Calculations on zinc-blende SiGe in F-43m with PET-MAD-S 1.6 (machine-learned potential) yield a cell volume per atom of 21.4 A^3/atom.
Calculations on WHfO4 in F222 with PET-MAD-S 1.6 (machine-learned potential) yield a cell volume per atom of 12.7 A^3/atom.